baddeleyite-type HfO₂, (Sn(Hf) + Ti(Hf)) complex, charge +1, spin 1/2, about C1 symmetry
functional: DD-PBE0 on HSE06 geometries
net spin on all the Hf atoms: -0.02 electrons
net spin on all the O atoms: 1.05 electrons
net spin on all the Sn atoms: 0.00 electrons
net spin on all the Ti atoms: -0.04 electrons